Computed values

BaSr2CrF8 [#2] by MACE-MPA-0 (machine-learned potential) (remark: without LO-TO splitting) => highest phonon wavenumber at q = 0 (without LO–TO splitting) 479 cm^-1